- KNaSe2Zn(001) surface (C2/c, monoclinic), 8.1 Å slab: DFT-r2SCAN surface energy σ 0.30 J/m2
- MoW5(100) surface (C2/m, monoclinic), 9.5 Å slab: PET-OMAD-S (machine-learned potential) surface energy σ 4.28 J/m2